Computed values

According to GGA-PBEsol, a neutral Mg monovacancy (V_Mg) in rhombohedral CaMg3Bi3 in R-3, No. 148 (supercell size: 28 atoms) has a mean outward shift of the defect site's first shell of neighbours of -0.288 Å and a largest shift of a host atom of 2.214 Å. In the lab, HfTe2 (P-3m1) shows a = 3.95, c = 6.69 Å (1T). At the r2SCAN+D3(BJ) level, 1T-HfTe2 in P-3m1, No. 164 shows a lattice constant a of 3.967 Å, a lattice constant c of 6.758 Å, a density of 7.820 g/cm³, a mean distance to the nearest neighbour of 2.878 Å and a mean distance from Hf to its 6 nearest neighbours of 2.878 Å.